antipolar orthorhombic Pbca HfO2 with a lanthanum cation fraction of 6.25% and a compensating oxygen-vacancy concentration of 1.56% of O sites, clamped to the polar phase's (111) plane at +3% biaxial strain, in its own lowest orientation, one quasi-random Hf30La2O63 cell by r2SCAN+rVV10 => effective coordination of La atoms 7.3, average bond distance of La to its bonded neighbors 2.445 Å, effective coordination of Hf atoms 6.6, average bond distance of Hf to its bonded neighbors 2.143 Å, effective coordination of O atoms 3.3, average bond distance of O to its bonded neighbors 2.150 Å